First-principles data

WC gives cubic barium peroxide (BaO2) [Fm-3m, #225] (remark: doubtful: it includes the strain energy of another functional's geometry) a total energy with respect to the I4/mmm structure of 863.8 meV/atom. EAM (force field) gives orthorhombic NiCu3 [Pmmm, #47] a total energy with respect to the I4/mmm structure of 6.50 meV/atom. WC predicts that Cu3Si [P63/mmc] (remark: doubtful: it includes the strain energy of another functional's geometry) has a total energy with respect to the I4/mmm structure of -11.45 meV/atom. HISS predicts that cubic Rh3Pt [Pm-3m, #221] (remark: doubtful: it includes the strain energy of another functional's geometry) has a total energy with respect to the I4/mmm structure of -4.01 meV/atom. PET-MAD-S 1.6 (machine-learned potential) gives cubic Pt2CuAl [Fm-3m, #225] a total energy with respect to the I4/mmm structure of 53.66 meV/atom. DFT-r2SCAN predicts that BaMg2Sb2 [P-3m1] has a total energy with respect to the I4/mmm structure of -42.82 meV/atom. DFT-HSE06 gives orthorhombic RuIr3 [Pmmm, #47] (remark: doubtful: it includes the strain energy of another functional's geometry) a total energy with respect to the I4/mmm structure of 3.35 meV/atom. sX-LDA gives hcp In [P63/mmc] (started as Cmcm) (remark: doubtful: it includes the strain energy of another functional's geometry) a total energy with respect to the I4/mmm structure of 8.03 meV/atom. DFT-HSE06 predicts that orthorhombic Pd2Au [Immm, #71] (remark: doubtful: it includes the strain energy of another functional's geometry) has a total energy with respect to the I4/mmm structure of -2.30 meV/atom. RPA@r2SCAN predicts that L12 PdCu3 [Pm-3m, #221] has a total energy with respect to the I4/mmm structure of -9.79 meV/atom. RPA@r2SCAN gives cubic Pt2CuIn [Fm-3m, #225] a total energy with respect to the I4/mmm structure of 73.12 meV/atom. WC predicts that D019 titanium trialuminide (remark: doubtful: it includes the strain energy of another functional's geometry) has a total energy with respect to the I4/mmm structure of 79.50 meV/atom.